First-principles data

| Formula | Symmetry | Case | Functional | E_B measured from E_VBM [eV] |
|---|---|---|---|---|
| M-type TaGdO4 | C2/c, No. 15 | Gd(3d5/2) photoemission peak | DFT-HSE06 | 1179.52 |